Simulation summary

At the PW91 level, a sheet of CoBrCl shows a total magnetic moment per atom of 1.00 μB per atom.
According to rSCAN, a nanosheet of VSe2 has a total magnetic moment per atom of 0.33 μB per atom.
According to GGA-PBE, PrOCl (#129) ((001) plane strained biaxially by -1.5%) has a total magnetic moment per atom of 0.67 μB per atom.
At the GGA-PBEsol level, CrFeCuGa (#99) shows a total magnetic moment per atom of 0.00 μB per atom.